Calculated properties

r²SCAN (our DFT code) run on O* on +4%-strained Ir_ML/Os/Ir(111) finished: O adsorption energy at 1/4 ML coverage = -1.68 eV, differential O chemisorption energy (1/4 → 1/2 ML) = -1.26 eV
r²SCAN (VASP, free layers: 2, k points: 12, layers: 5) run on chemisorbed O on 1 ML Rh/Ag(111) finished: O adsorption energy at 1/4 ML coverage = -3.32 eV
the mean of r²SCAN and BEEF-vdW run on O* on +1.5%-strained Ni_ML/Co/Ni(111) finished: O adsorption energy at 1/4 ML coverage = -2.21 eV, differential O chemisorption energy (1/4 → 1/2 ML) = -1.34 eV, O adsorption energy (θ = 1/2 → 1 ML) = 0.09 eV, adsorption-induced work-function shift ΔΦ at θ = 1/4 ML = 0.97 eV, vertical vibrational frequency of oxygen at a coverage of 1/4 monolayer = 480 cm^-1, energy change on swapping the surface and subsurface layers under oxygen = -0.056 eV per atom
HSE06 (our DFT code, free layers: 2, k points: 12, layers: 4) run on oxygen on a monolayer of Re on Ir(111) at +2% strain finished: O adsorption energy at 1/4 ML coverage = -3.68 eV, adsorption-induced work-function shift ΔΦ at θ = 1/4 ML = -0.07 eV
RPA (GPAW, k points: 16) run on O/Ni(1 ML)/Cu(111) (ε = -1%) finished: O adsorption energy at 1/4 ML coverage = -2.16 eV
the mean of r²SCAN and BEEF-vdW run on oxygen on a monolayer of Ir on Pd(111) at -3% strain finished: O adsorption energy at 1/4 ML coverage = -2.00 eV, differential O chemisorption energy (1/4 → 1/2 ML) = -1.47 eV, O adsorption energy (θ = 1/2 → 1 ML) = -0.19 eV, adsorption-induced work-function shift ΔΦ at θ = 1/4 ML = 0.25 eV, vertical vibrational frequency of oxygen at a coverage of 1/4 monolayer = 529 cm^-1, energy change on swapping the surface and subsurface layers under oxygen = 0.19 eV per atom
the mean of r²SCAN and BEEF-vdW run on oxygen on a monolayer of Pd on Pt on Pd(111) at +2% strain finished: O adsorption energy at 1/4 ML coverage = -1.42 eV, vertical vibrational frequency of oxygen at a coverage of 1/4 monolayer = 434 cm^-1, energy change on swapping the surface and subsurface layers under oxygen = 0.096 eV per atom
r²SCAN (our DFT code, four layers) run on oxygen on Pt(111) finished: O adsorption energy at 1/4 ML coverage = -1.22 eV, differential O chemisorption energy (1/4 → 1/2 ML) = -0.68 eV